DFT results

orthorhombic CdZn₂SeTe₂ (space group Imm2, No. 44) by DFT (PBEsol) → ΔH_f -0.47 eV per atom
orthorhombic HfSi₃CGe₃ (space group Pmm2, No. 25) by DFT-LDA → ΔH_f 0.11 eV per atom
trigonal Ta₄CuAl₃ (space group P3m1, No. 156) by r2SCAN meta-GGA → ΔH_f 0.03 eV per atom
trigonal GePb₂ (space group P3m1, No. 156) by HSE06 hybrid DFT (remark: doubtful: it includes the strain energy of another functional's geometry) → ΔH_f 0.30 eV per atom
trigonal BaIrSnO₆ (space group P312, No. 149) by MACE-MPA-0 (machine-learned potential) (remark: not the ground state) → ΔH_f -1.67 eV per atom
monoclinic Li₂GaScO₄ (space group P2/m, No. 10) by r2SCAN+D3(BJ) → ΔH_f -2.72 eV per atom
TiMoSi (space group Ima2) by vdW-DF3-opt1 → ΔH_f -0.55 eV per atom
YSc2AlN4 (space group R3m) by r2SCAN meta-GGA → ΔH_f -1.85 eV per atom
monoclinic Lu₂In₂Se₅S (space group Cm, No. 8) by rVV10 → ΔH_f -1.13 eV per atom
monoclinic Ba₃SrPd₄Ag₂ (space group C2, No. 5) by PET-OMAD-S (machine-learned potential) → ΔH_f -0.45 eV per atom
HgCd2S2Se (space group I-4m2) by DFT-LDA → ΔH_f -0.47 eV per atom
Hf3RuCN3 (space group Pm-3m) by SG4 → ΔH_f -1.13 eV per atom
monoclinic Cu₂N₂C₂SO (space group Pm, No. 6) by MACE-MPA-0+D3(BJ) (machine-learned potential) (remark: doubtful: it relaxed to a cell whose proportions differ from the given one's by over 8%) → ΔH_f -0.08 eV per atom
tetragonal SrMgCu (space group P4/nmm, No. 129) by DFT (PBEsol) → ΔH_f -0.03 eV per atom
Mg2Sc3Ag (space group P4/mmm) by vdW-DF2 (remark: doubtful: it includes the strain energy of another functional's geometry) → ΔH_f -0.11 eV per atom
orthorhombic BaTl₂Se₄ (space group Cccm, No. 66) by r2SCAN meta-GGA → ΔH_f -0.91 eV per atom